{"compound": "clean W(110) vs. a-Si3N4 bearing 4.3 NH2/nm² and 4.3 NH/nm²", "system": "initial uptake of triethylaluminium after the inhibitor (dimethylamino)trimethylsilane (100 Pa; a layer with a one-molecule gap in each cell wherever it stays), precursor at 10 Pa", "method": "transition-state theory on r2SCAN+rVV10 (no better than guessing on published processes)", "remark": "this method missed its lab check on sticking probabilities; first steps on ideal surfaces, not a film's selectivity; one patch of a glass that a learned potential made; the slab has a lower form; this approach missed its lab check on selectivity; uptake on W(110) may be too high", "log10 of the uptake rate ratio of W(110) to Si3N4 at 150 °C": 0.0, "log10 of the uptake rate ratio of W(110) to Si3N4 at 250 °C": 0.1, "log10 of the uptake rate ratio of W(110) to Si3N4 at 350 °C": 0.6}